Calculated properties

Task: estimate the PBEsol result for W8SiCN6 (space group Fmm2).
Answer: cell length a 5.815 Å, b 5.816 Å, lattice parameter c 20.35 Å, D_calc 15.39 g cm⁻³, average nearest-neighbor distance 2.198 Å and minimum distance from C to its nearest neighbors 2.264 Å

Q: What does revPBE+D3(BJ) give for stannite-type CZTS (uniaxial strain ε = -1.6% along [001])?
A: The strain energy is 0.704 meV per atom and the uniaxial tensile stress (negative in compression) is -0.714 GPa.